DFT-r2SCAN run on Ir7 Ni1 Ta4 (C2/m, No. 12), ε_biax = +1% in the (001) plane finished: longest distance from Ni to its first shell of neighbours = 2.764 Å, strain normal to the (001) plane = -0.989 %
DFT-r2SCAN run on Al3 Ni5 (Cmmm, No. 65), ε_biax = -1% in the (100) plane finished: longest distance from Ni to its first shell of neighbours = 3.001 Å, strain normal to the (100) plane = 1.328 %
DFT-r2SCAN run on Al1 Ni5 (Cmmm, No. 65), uniaxial [001] strain of -4.5% finished: longest distance from Ni to its first shell of neighbours = 2.550 Å, mean transverse strain = 1.864 %
DFT-r2SCAN run on Nb1 Ni2 (Immm, No. 71), ε_biax = +1.2% in the (001) plane finished: longest distance from Ni to its first shell of neighbours = 2.838 Å, strain normal to the (001) plane = -0.952 %
DFT-r2SCAN run on Ba1 Ca1 Ni1 (P2_1/m, No. 11), uniaxial [100] strain of +2% finished: longest distance from Ni to its first shell of neighbours = 2.413 Å, mean transverse strain = -0.576 %
DFT-r2SCAN run on Ga1 Nb1 Ni4 (C2/m, No. 12), ε_biax = -2% in the (010) plane finished: longest distance from Ni to its first shell of neighbours = 2.669 Å, strain normal to the (010) plane = 2.897 %
DFT-r2SCAN run on Cu2 Ni1 Sc3 (Cmmm, No. 65) finished: longest distance from Ni to its first shell of neighbours = 2.781 Å
DFT-r2SCAN run on Ge1 Ni2 Sc2 (Immm, No. 71) finished: longest distance from Ni to its first shell of neighbours = 2.792 Å
DFT-r2SCAN run on Ca1 Cu1 La1 Ni1 (Amm2, No. 38) finished: longest distance from Ni to its first shell of neighbours = 2.525 Å
DFT-r2SCAN run on Mg2 N2 Ni1 (C2/m, No. 12), ε_biax = -1.5% in the (001) plane finished: longest distance from Ni to its first shell of neighbours = 1.884 Å, strain normal to the (001) plane = 1.089 %
DFT-r2SCAN run on TiNi2 (Cmcm) finished: longest distance from Ni to its first shell of neighbours = 2.748 Å
DFT-r2SCAN run on Bi2 Ni1 Pd8 Pt1 (C2/m, No. 12), at 1.5 gigapascals finished: longest distance from Ni to its first shell of neighbours = 2.837 Å, change in volume = -0.904 %
DFT-r2SCAN run on Au2 Cu1 Ni1 Sn2 (Immm, No. 71), uniaxial [001] strain of +1.5% finished: longest distance from Ni to its first shell of neighbours = 2.868 Å, mean transverse strain = -0.585 %
DFT-r2SCAN run on Ir2 La2 Ni1 (Immm, No. 71), ε_biax = +3% in the (001) plane finished: longest distance from Ni to its first shell of neighbours = 2.611 Å, strain normal to the (001) plane = -2.530 %
DFT-r2SCAN run on Ni2 W1 (Immm, No. 71), ε_biax = -1% in the (001) plane finished: longest distance from Ni to its first shell of neighbours = 2.616 Å, strain normal to the (001) plane = 0.752 %
DFT-r2SCAN run on D0a NbNi3 finished: longest distance from Ni to its first shell of neighbours = 2.688 Å
DFT-r2SCAN run on Cu1 Nb6 Ni2 Pt3 (C2/m, No. 12), at 20 gigapascals finished: longest distance from Ni to its first shell of neighbours = 2.737 Å, change in volume = -7.429 %
DFT-r2SCAN run on Al1 Cu1 Ni1 (Cmcm, No. 63) finished: longest distance from Ni to its first shell of neighbours = 3.066 Å
DFT-r2SCAN run on Al4 Ni2 Ta1 Ti1 (Pmm2, No. 25), uniaxial [001] strain of -2% finished: longest distance from Ni to its first shell of neighbours = 2.929 Å, mean transverse strain = 0.638 %
DFT-r2SCAN run on B2 Co2 Mn1 Ni1 (Fmm2, No. 42) finished: longest distance from Ni to its first shell of neighbours = 2.713 Å
DFT-r2SCAN run on MnP-type NiSi (Pnma), -3% uniaxial strain along [001] finished: longest distance from Ni to its first shell of neighbours = 2.651 Å, mean transverse strain = 0.928 %
DFT-r2SCAN run on NiAuIn (Imma), +1% uniaxial strain along [010] finished: longest distance from Ni to its first shell of neighbours = 2.762 Å, mean transverse strain = -0.342 %
DFT-r2SCAN run on Nb8 Ni3 Ru1 (C2/m, No. 12), ε_biax = -3% in the (001) plane finished: longest distance from Ni to its first shell of neighbours = 2.832 Å, strain normal to the (001) plane = 3.439 %